DFT results

Σ5 (310) symmetric tilt grain boundary about the [001] axis in L12 Al3Sc, with Zn substituting for Sc, segregant areal density 0.95 nm^-2 by RPBE (remark: not checked against measurements) → most-stable-site segregation energy, bulk Al3Sc same-site reference, negative when bound -0.87 eV